Simulation summary

| Crystal | System | Functional | Remark | Log10 of the defect's diffusivity in cm²/s (charge +2, at 100 °C) | Log10 of the defect's diffusivity in cm²/s (charge +2, at 200 °C) | Log10 of the defect's diffusivity in cm²/s (charge +2, at 300 °C) | Log10 of the defect's diffusivity in cm²/s (charge +2, at 400 °C) |
|---|---|---|---|---|---|---|---|
| an O vacancy in amorphous InGaZnO4 of low density (4.75 g/cm³) | 168-atom sample no. 3 | HISS + transition-state theory with r2SCAN prefactors | a learned potential made the glass; not checked against measurements | -23.4 | -18.7 | -15.6 | -13.4 |